First-principles data

Calculations on the reaction O-H* + O-AlMeCl* → (O)2AlCl* + CH4 (later ligand exchange; following O-H* + AlMe2Cl → O-AlMeCl* + CH4; the grafted Al is bonded to one O and one OH of the surface) on hydroxylated hexagonal La2O3(0001), with 10.0 OH per nm² (1.20 nm² cell) with r2SCAN+rVV10 (remark: not checked against measurements) yield an energy of reaction to the separated products of 0.52 eV, a ΔEr at the best site identified, products at infinite separation of -0.45 eV and a reaction energy, final state = products on the surface before desorption of 0.96 eV.
Calculations on the ligand transfer F* + SiI4 → I* + SiFI3, which hands I to a top Li atom (originally bonded to 5 F) on LiF surface with (100) orientation (1.18 nm² cell) with r2SCAN+rVV10 (remark: not checked against measurements; the product has a lower form) yield an energy change of reaction, separated reactants to products after desorption of 1.19 eV and an E_des of the gaseous product of 0.86 eV.
With rev-vdW-DF2//r2SCAN+rVV10, we obtain for the reaction O-Al(iBu)2* → O-AlH(iBu)* + Me2C=CH2 (β-hydride elimination; following O-H* + Al(iBu)3 → O-Al(iBu)2* + isobutane; the grafted Al is bonded to one O and one OH of the surface) on α-cristobalite SiO2(101) with 4.9 single silanols per nm² (1.63 nm² cell) (remark: not checked against measurements) a ΔE_rxn (to separated products) of 1.87 eV, a best-site reaction energy to the separated products of 1.13 eV, a reaction energy excluding product desorption of 1.09 eV and a gaseous product desorption energy of 0.78 eV.
With RPBE//r2SCAN+rVV10, we obtain for the etch step (*N)3SiF + HF(g) → (*N)2SiF2 + *NH (HF breaking the Si-N back bond, with a neighbouring group of the surface as the proton's relay) on amorphous Si3N4 with 4.3 NH2 and 4.3 NH per nm² (at the Si that starts bonded to F at 1.60, N at 1.73, N at 1.76 and N at 1.78 Å, whose 1.78 Å bond breaks, 1.16 nm² cell) (remark: not checked against measurements; its edge-sharing tetrahedra may be unusually reactive; one patch of a glass that a learned potential made; one site of one small amorphous model; the surface is metastable, as it has a lower form) a reaction energy from separated reactants to product of -1.58 eV.
Calculations on the reaction Hf(N(CH3)2)4(NH2)* → Hf(N(CH3)2)4(NH)* + H* on Hf/N-terminated HfN(100) with optB88-vdW//rev-vdW-DF2 (remark: this method puts whole depositions too far uphill) yield a reaction energy with each species adsorbed separately of -0.69 eV.
With ωB97M-V//r2SCAN+rVV10, we obtain for the ligand transfer F* + SiHCl(CH3)2 → Cl* + SiHF(CH3)2, which hands Cl to the added Zn atom (originally bonded to 5 F) on ZnF₂(110) with a single ZnF₂ unit added (1.65 nm² cell) (remark: not checked against measurements; the product has a lower form) a reaction energy from the most strongly bound state found to the separated products of 1.23 eV.
Calculations on the reaction Rh(Cp)* + H* → Rh* + CpH* on Rh(100) with rev-vdW-DF2 (remark: this method puts whole depositions too far uphill) yield a reaction energy with each species adsorbed separately of 0.30 eV.
With RPBE//r2SCAN+rVV10, we obtain for the reaction O-H* + Zr(MeCp)2Me(OMe) → O-Zr(MeCp)2Me* + MeOH (first ligand exchange) on hydroxylated m-ZrO₂(1̄11) (4.5 bridging OH nm⁻²) (1.33 nm² cell) (remark: not checked against measurements) a final-state energy with the by-product desorbed, referenced to the isolated reactants of 0.61 eV, an energy of reaction with all products still adsorbed, relative to the isolated reactants of 1.28 eV and a gaseous product desorption energy of -0.67 eV.
Calculations on the etch step *TaCl2 + *Cl → TaCl3(g) (the Ta is an adatom, and takes Cl from the terrace) on Ta(110) with 0.8 Cl per nm² on its terrace (1.23 nm² cell) with r2SCAN+rVV10 (remark: not checked against measurements; a structure isn't fully relaxed; its electronic state is in doubt) yield a ΔEr for forming the adsorbed products, before they desorb of 0.57 eV and an E_des of the gaseous product of 5.19 eV.
With RPBE//rev-vdW-DF2, we obtain for the reaction Zr(CH3CH(CH2)CH3)Br3* + H* → ZrBr3* + CH3CH(CH3)CH3* on Al-terminated D023-ZrAl3(110) (remark: this method puts whole depositions too far uphill) a reaction energy with each species adsorbed separately of -0.42 eV.
With rev-vdW-DF2, we obtain for the reaction Ir(C2H4)2(acac)* → Ir(C2H4)(acac)* + C2H4* on Ir(100) (acac: acetylacetonate) (remark: this method puts whole depositions too far uphill) a reaction energy with each species adsorbed separately of -1.24 eV.
Calculations on the reaction F* + BF2* → BF3 (ligand's removal by a reducing agent's fragment; following BF3 → BF2* + F*; the grafted B is bonded to one Pt of the surface) on uncovered Pt(111) surface (1.07 nm² cell) with RPBE//r2SCAN+rVV10 (remark: not checked against measurements; its electronic state is in doubt) yield an energy of reaction to the separated products of -1.64 eV, a reaction energy, final state = products on the surface before desorption of -1.44 eV and a product desorption energy of -0.21 eV.